Within PBEsol ΔSCF on r2SCAN+rVV10 geometries, an N atom (in C2H6N; bonded to 2 C, and to Ga of the surface) of the adsorbed product of the step SiMe3(NMe2) → SiMe3* + NMe2* on clean (10$\bar{1}$0) surface of GaN (coverage 1.01 per nm²) (remark: not checked against measurements; the product may have lower forms) is found to have a core-level N 1s binding-energy shift (relative to N bonded to 2 C and Si in gaseous SiMe3(NMe2)) of -1.42 eV.
H2O adsorbed on a full inhibitor layer of methanesulfonic acid (bound by MeSO3H + OH* → CH3SO3* + H2O; 3.4 per nm²) on amorphous SiO2 with 4.1 OH per nm² (1.45 nm² cell) was studied in transition-state theory on r2SCAN+rVV10 (remark: this method missed its lab check on layers' densities and losses; one patch of a glass that a learned potential made; the slab has a lower form), where its Arrhenius activation energy of molecular desorption (250 °C) equals 0.49 eV, its log10 of the prefactor of molecular desorption in s⁻¹ (250 °C) equals 15.3, its log10 of the rate constant of molecular desorption in s⁻¹ (150 °C) equals 9.4, its log10 of the rate constant of molecular desorption in s⁻¹ (250 °C) equals 10.6, its log10 of the rate constant of molecular desorption in s⁻¹ (350 °C) equals 11.3 and its log10 of the rate constant of molecular desorption in s⁻¹ (450 °C) equals 11.8.
Within HSE06, a vacancy of Ga next to interstitial H in beta-Ga2O3 in C2/m (charge -1, spin 1/2, on the Ga site with 4 O at a mean 1.84 Å, about Cs symmetry, nucleus: Ga with 6 O at 1.92 to 2.09 Å, 1.98 Å from the atom with the most spin, mean of 2 alike) (remark: the isotropic part lacks core polarization) is found to have an isotropic ⁶⁹Ga hyperfine coupling a of -85.1 MHz and an axial ⁶⁹Ga hyperfine coupling b (A∥ = a + 2b) of -0.70 MHz.
Within r2SCAN-D4//ωB97X-D3(BJ), the gas-phase dissociation MgCl(OEt) → MgCl + OEt (remark: not checked against measurements; a structure keeps a stray imaginary mode) is found to have a bond dissociation energy at 0 K of 3.74 eV.
Within PBEsol + Boltzmann transport with a constant relaxation time, the Li-Mg-Tl compound Li$_2$MgTl in #225 (r2SCAN structure) (remark: the same calculation in r2SCAN missed its lab check on Hall coefficients for a constant mean free path) is found to have an ordinary weak-field Hall coefficient at 295 K (negative if electron-like) of 0.525 ×10⁻¹⁰ m³/C.
The initial uptake of HfCl4 with no inhibitor on bare Rh(111) vs. a-SiO$_2$ (4.1 OH/nm²) (precursor at 10 Pa) was studied in transition-state theory on rev-vdW-DF2//r2SCAN+rVV10 (no better than guessing on published processes) (remark: this method missed its lab check on sticking probabilities; first steps on ideal surfaces, not a film's selectivity; one patch of a glass that a learned potential made; the slab has a lower form; this approach missed its lab check on selectivity; uptake on Rh(111) may be too high), where its log10 of the uptake rate on Rh(111) over that on SiO2 (150 °C) equals 0.1, its log10 of the uptake rate on Rh(111) over that on SiO2 (250 °C) equals 0.4 and its log10 of the uptake rate on Rh(111) over that on SiO2 (350 °C) equals 0.0.
V_O defect in a stack of m-ZrO$_2$(010) sandwiched between TiN(001) electrodes, with added O at an areal density of 5.5 nm⁻² (4.6 Å from the electrode's outer plane at interface 2, in the monoclinic ZrO2, at a site bonded to 4 Zr, 9.2×10¹³ per cm²) was studied in r²SCAN (remark: one site in one model; only metastable here; not checked against measurements), where its formation energy at the electrode's Fermi level (against O2 molecules) equals 5.92 eV, its scavenging energy to move this site's O into the electrode (negative if favourable) (on an inner site of the electrode's N, which is pushed towards the interface or into it) equals 5.05 eV, its scavenging energy to move this site's O into the electrode (negative if favourable) (in a vacancy of N that the electrode already has) equals 1.06 eV and its energy to move this site's O to the nearer interface (negative if favourable) equals 4.05 eV.
Within transition-state theory on rev-vdW-DF2//r2SCAN+rVV10, bis(cyclopentadienyl)ruthenium adsorbed on a full inhibitor layer of butanal (bound by butanal → C4H7O* + ½ H2; 3.8 per nm²) on clean ruthenium (0001) surface (1.57 nm² cell, gas at 10 Pa) (remark: not checked against measurements; with estimated vibrations) is found to have a log10 of the equilibrium fractional coverage by the intact molecule, ignoring reactions (250 °C) of -7.3.
An O atom (bonded to 1 In, 1 Ga and 1 Zn; 2.90 Å from the defect) at an O vacancy holding one H (charge +1; as H on metal; the missing O was bonded to 1 In and 2 Ga; nearest metals In at 1.9 Å, Ga at 2.4 Å, Ga at 2.7 Å, Zn at 3.2 Å and Zn at 3.3 Å) in amorphous In-Ga-Zn-O (In:Ga:Zn = 2:1:1) was studied in r²SCAN (remark: such values missed their lab check; a learned potential made the glass), where its quadrupole coupling C_Q of ¹⁷O equals 4.64 MHz and its field-gradient asymmetry η equals 0.26.
Within ωB97M-V//ωB97X-D3(BJ), gaseous GeCl3(OiPr) (name: trichloro(isopropoxy)germane) (remark: the ion is at best metastable) is found to have a change in the cation's energy on relaxing from the neutral's geometry of -0.74 eV.
the solution-phase Si-Si bond oxidation of Si(OH)$_2$F-SiH$_3$ (Si cluster model, oxidizer: H$_2$O$_2$, solvent: water) (3 further explicit waters, etchant at 1 mol/L, multistep oxidation) was studied in LC-ωPBE-D3(BJ)/SMD//B3LYP-D4 (remark: this method missed its lab check), where its Gibbs energy barrier at 25 °C (largest rise from the reactants or any minimum reached first) equals 102.1 kJ/mol and its log10 of the Eyring rate per bond in s⁻¹ (25 °C, 1 mol/L of etchant) equals -5.1.
the gas-phase reaction Al(N(CH3)2)2(hfac) → Al(N(CH3)2)2 + hfac (hfac: hexafluoroacetylacetonate) was studied in r2SCAN-D4//PBE0-D3(BJ) (remark: not checked against measurements), where its reaction enthalpy at 298 K equals 559.3 kJ/mol.
The reaction Hf-O + HF → Hf-F + H-O of one molecule with one Hf-O bond in amorphous phase of Hf$_2$Si$_2$O$_5$N$_2$ (at one 2.23 Å bond picked as typical, with the attacked Hf bonded to 3 O and 2 N, and the leaving O to 1 Si and 2 Hf at angles of 117° and 129° to the bond) was studied in rev-vdW-DF2 on r2SCAN+rVV10 geometries (remark: the same calculation in r2SCAN+rVV10 missed its lab check on reaction energies; a learned potential made the glass; other bonds change too; the search is unsure in glasses with a metal; the molecule falls apart with no barrier), where its reaction energy (from the free gas and the empty glass, negative if favourable) equals 0.29 eV.
the gas-phase reaction MoO2Br2 + SiH(OSiH3)3 → MoH(O)2Br + SiBr(OSiH3)3 (second reactant: a molecular model of a hydride; surface modeled: silica) was studied in PW6B95-D3(BJ)//ωB97X-D3(BJ) (remark: not checked against measurements), where its activation enthalpy at 298 K (from separated reactants, singlet path) equals 88.8 kJ/mol.
A15 Mo3Ga in Pm-3n (r2SCAN structure) was studied in r2SCAN + spin-orbit coupling, where its ballistic conductance per area (across the (001) plane) equals 0.604 ×10¹⁵ S/m², its ballistic conductance per area (across the (110) plane) equals 0.538 ×10¹⁵ S/m² and its ballistic conductance per area (across the (111) plane) equals 0.541 ×10¹⁵ S/m².
the aqueous equilibrium [Ru(H2O)6]²⁺ + NO3⁻ ⇌ [Ru(NO3)(H2O)5]⁺ + H2O (ligand, in any protonation state: nitrate) was studied in LC-ωPBE-D3(BJ)/SMD//B3LYP-D4 with no outer waters (remark: the same calculation in ωB97M-V/SMD missed its lab check; the method's mean absolute error on like measurements is 8.8 log units), where its log10 of the binding constant at 25 °C equals 3.7.
V_O near the a-SiO$_2$/a-InGaZnO$_4$ interface, model 2 (5.2 Å into the amorphous InGaZnO4 from interface 1, at a site bonded to 1 Ga + 1 In + 2 Zn) was studied in HSE06 (remark: one site in one model; the glass itself may hold the carrier; a nearby site is lower; a lower state of another sort isn't counted; not converged with the cell's size; a lower structure may be missing; this method missed its lab check; includes rebonding), where its mass-weighted displacement ΔQ between the charge states (+2/0) equals 19.5 amu^½ Å.
Within PBEsol, Ga-doped anatase TiO$_2$ with 2 Ga substituting for Ti and 1 oxygen vacancy per 16 formula units (lowest arrangement found, stress-free, space group P2/m, the ideal anatase cell's axes a ≤ b) (remark: the same calculation in PBEsol on the r2SCAN+rVV10 structure missed its lab check) is found to have an optical permittivity along a of 6.30, an optical permittivity along b of 5.92 and an optical permittivity along c of 5.81.
Pt$_9$Cu$_3$B$_5$ (platinum copper boride) in #189 (r2SCAN structure) was studied in PBEsol + Boltzmann transport with a constant mean free path (remark: the same calculation in r2SCAN missed its lab check; the mean Hall coefficient's sign depends on the scattering that is assumed; so anisotropic that a polycrystal's value can lie far from the mean), where its ordinary weak-field Hall coefficient at 295 K (negative if electron-like) (field along a) equals -7.12 ×10⁻¹⁰ m³/C, its ordinary weak-field Hall coefficient at 295 K (negative if electron-like) (field along c) equals 5.09 ×10⁻¹⁰ m³/C and its ordinary weak-field Hall coefficient at 295 K (negative if electron-like) (averaged over directions) equals -3.05 ×10⁻¹⁰ m³/C.
Within ωB97M(2)//PBE0-D3(BJ), the gas-phase reaction [ZnCl(NEtMe)]2 → 2 ZnCl(NEtMe) (remark: not checked against measurements) is found to have a dissociation enthalpy at 298 K of 186.4 kJ/mol.
the splitting of an adsorbed N$_2$H$_4$ molecule into 2 NH$_2$ adspecies on Ir(211) was studied in rev-vdW-DF2 (remark: not checked against measurements), where its reaction energy (each species adsorbed separately) equals -2.42 eV.
gaseous PMe2(OtBu) (name: (tert-butoxy)dimethylphosphine) was studied in ωB97X-D3(BJ), where its Hirshfeld charge on the P atom equals 0.17 e, its Hirshfeld charge on each methyl ligand equals -0.03 e and its Hirshfeld charge on the tert-butoxo ligand equals -0.11 e.
Within ωB97M-V/SMD//B3LYP-D4, the third intermediate in the aqueous cleavage of the Si-N bond of Si(NH2)3-NHSiH3 (a cluster model of silicon nitride) by water (helped by H3PO4) (3 further explicit waters, etchant at 1 mol/L, associative path; at this point: adduct) is found to have a Si-N Wiberg bond order (bond to the leaving group) of 0.78, an intrinsic atomic orbital charge on the central Si of 1.74 e, an intrinsic atomic orbital charge on the leaving N of -1.18 e and a Si-O Wiberg bond order (new bond) of 0.72.
Within HSE06 (relaxed in HSE06), fluorine incorporated in place of oxygen in a low-density amorphous InGaZnO$_4$ network (mass density 4.75 g/cm³) (at an O site originally bonded to Zn at 2.06 Å, In at 2.07 Å, In at 2.09 Å) (remark: a learned potential made the glass; not checked against measurements; one site in one model) is found to have a transition level below conduction band (+1/-1) of 0.10 eV.
HfI4 adsorbed on a full inhibitor layer of butylphosphonic acid (bound by BuPO3H2 + OH* → PC4H10O3* + H2O; 3.3 per nm²), less one molecule per cell, on amorphous HfO2 with 6.7 OH per nm² (1.19 nm² cell) was studied in transition-state theory on ωB97M-V//r2SCAN+rVV10 (remark: not checked against measurements; one patch of a glass that a learned potential made; with estimated vibrations), where its Arrhenius activation energy of molecular desorption (250 °C) equals 1.85 eV, its log10 of the rate constant of molecular desorption in s⁻¹ (150 °C) equals -4.0, its log10 of the rate constant of molecular desorption in s⁻¹ (250 °C) equals 0.2 and its log10 of the rate constant of molecular desorption in s⁻¹ (350 °C) equals 3.1.
antiparallel BL SnSe$_2$ in the AbC AcB → AbC BaC sliding transition (under a vertical pressure of 8 GPa, sites lettered from the bottom, anions in capitals) was studied in r2SCAN+rVV10 (remark: not checked against measurements), where its lattice constant (fixed at the lone layer's) equals 3.816 Å, its change in the electrostatic potential step (vacuum above minus below) equals -160.4 mV, its switchable 2D polarization (half the magnitude of the change in the vertical dipole per area) equals 0.710 pC/m, its sliding barrier equals 97.56 meV per unit cell, its sliding barrier per area equals 7.737 meV/Å² and its peak interlayer shear stress equals 1744 MPa.
Within r2SCAN+rVV10, a CoSi$_2$(110)/Pca2_1-Hf$_{0.5}$Zr$_{0.5}$O$_2$(001)/CoSi$_2$(110) heterostructure under short-circuit boundary conditions (8 cation planes thick, ordered alloy, fluorite-type CoSi2 strained to fit the film, abrupt single-domain model, polarization counted from cubic fluorite) (remark: this method missed its lab check; includes any change in the interface's bonding) is found to have a change in the electron barrier on polarization switching (pointing away from the electrode minus toward it) of -0.10 eV, a change in the electron barrier on polarization switching (pointing away from the electrode minus toward it, scaled to a thick film) of -0.10 eV and an effective screening length of -0.008 Å.
the AlH$_2$(PH$_3$) + H⁺ dissociation channel of isolated AlH$_3$(PH$_3$)⁺ was studied in ωB97M-V//ωB97X-D3(BJ) (remark: not checked against measurements), where its dissociation energy at 0 K equals 8.03 eV.
Within r2SCAN+rVV10, the etch step (*N)2(*NH)SiH + HF(g) → (*N)2SiHF···*NH2 (HF adding across the Si-N back bond (to *NH)) on β-Si$_3$N$_4$(0001) surface with 6.0 NH$_2$ groups and 6.0 NH groups per nm² (1.50 nm² cell) (remark: charges from the smooth valence density) is found to have a Bader charge of the reacting Si atom at the transition state of 2.97 e, a Bader charge of the reacting N atom at the transition state of -1.81 e, a Bader charge of the reacting F atom at the transition state of -0.84 e and a Bader charge of the reacting H atom at the transition state of 0.56 e.
Within PBEsol ΔSCF on r2SCAN+rVV10 geometries, an F atom (bonded to C; one of 3 alike) of intact adsorbed CF3COOH on bare Si(100), with buckled dimers (p(2×2)) (coverage 0.85 per nm²) (remark: at best metastable, as a reacted form is lower) is found to have a core-level F 1s binding energy (from the vacuum level of the adsorbate-free surface, calibrated to one measured line) of 692.70 eV.
An O atom (bonded to 2 In, 1 Ga and 1 Zn; 3.85 Å from the defect) at an O vacancy (charge +2; the missing O was bonded to 2 In, 1 Ga and 1 Zn; nearest metals Ga at 2.1 Å, Zn at 2.4 Å, In at 2.4 Å, In at 2.6 Å and Ga at 3.2 Å) in amorphous In-Ga-Zn-O (In:Ga:Zn = 2:1:2) was studied in r²SCAN (remark: such values missed their lab check; a learned potential made the glass), where its quadrupole coupling C_Q of ¹⁷O equals -1.86 MHz and its field-gradient asymmetry η equals 0.24.
the SiI$_3$ adsorbate on a Sc/Si-terminated ScSi(010) slab (bulk axes c < a < b) was studied in optB88-vdW//rev-vdW-DF2 (remark: the same calculation in rev-vdW-DF2 missed its lab check; the program warned about an electronic state; some starts fell apart, so it may be short-lived), where its formation energy (against HI(g), SiH4(g) and H2(g)) equals -5.22 eV.